amorphous InGaZnO4, O atom (bonded to 1 In and 2 Zn; to 1 In and 3 Zn without the defect; 2.36 Å from the defect) at an O vacancy (charge +2; the missing O was bonded to 1 Ga and 3 Zn; nearest metals Zn at 2.1 Å, Zn at 2.1 Å, Ga at 2.1 Å, Zn at 2.3 Å and Ga at 3.1 Å) by r2SCAN (remark: not checked against measurements; a learned potential made the glass; without the cell's charged background, about 0.2 eV higher per unit of positive charge; with the core hole its sign may differ) => initial-state O 1s binding-energy shift (relative to its element's mean in the defect-free film) -0.68 eV, initial-state O 1s binding-energy shift (relative to the same atom without the defect) -0.06 eV